First-principles data

formula & symmetry & system & theory & remark & quadrupole coupling constant eQV_zz/h for titanium-47 [MHz] & asymmetry parameter of the electric-field-gradient (EFG) tensor \\
\hline
rutile TiO2 & P42/mnm & Mn on Ti's site, charge 0, spin 3/2, about D2h symmetry, nucleus: Ti with 6 O at 1.93 to 1.99 Å, 2.93 Å from the atom with the most spin, mean of 2 alike & HSE06 & not checked against measurements & -21.4 & 0.09 \\